Simulation summary

Q: What does r2SCAN+rVV10 give for C₇H₈O₂Te [#2] (+1.5% uniaxial strain along [010])?
A: The average volume per atom is 10.5 Å^3/atom.

Q: What does r²SCAN give for Zr₈Ir₅RhNi₂ [#8]?
A: The average volume per atom is 18.0 Å^3/atom.

Q: What does r²SCAN give for SrY₂Te₄ [#10]?
A: The average volume per atom is 37.2 Å^3/atom.

Q: What does r²SCAN give for CdH12TeO9 [R3] (at 3 GPa)?
A: The average volume per atom is 8.8 Å^3/atom.